First-principles data

At the r²SCAN level, rhombohedral Mo13Ba4O14N7 (space group No. 166) shows a highest magnetic moment on any atom of 0.77 μB, a spontaneous magnetization of 0.00 T and an absolute DOS spin polarization at EF of 0.0 %.

At the r²SCAN level, orthorhombic Mn4LuSi2 (space group No. 65) shows a highest magnetic moment on any atom of 3.36 μB, a spontaneous magnetization of 0.00 T and an absolute DOS spin polarization at EF of 0.0 %.

At the r²SCAN+U level, triclinic Cs3NiO4 (space group No. 2) shows a highest magnetic moment on any atom of 0.74 μB, a spontaneous magnetization of 0.06 T and an energy change from FM to the most stable non-FM ordering of 2 meV per magnetic atom.

At the r²SCAN level, trigonal NiMn2SrP2 (space group No. 164) shows a highest magnetic moment on any atom of 3.10 μB, a spontaneous magnetization of 0.00 T, an absolute DOS spin polarization at EF of 0.0 % and an energy change from FM to the most stable non-FM ordering of -178 meV per magnetic atom.